When the band of the Mo-O stretch of O bonded to Mo and Si (mixed with the Si-O stretch of O bonded to Mo and Si; bend of OH bonded to Si; one mode per cell) at the reacting site after the step O-H* + MoCl5 → O-MoCl4* + HCl on Q³ α-cristobalite SiO2(101) surface (4.9 SiOH nm⁻²) (cell area 1.6 nm²) is calculated with rev-vdW-DF2 (remark: such values missed their lab check in r2SCAN+rVV10; the product may have lower forms), the vibrational frequency in the harmonic approximation is 930 cm⁻¹.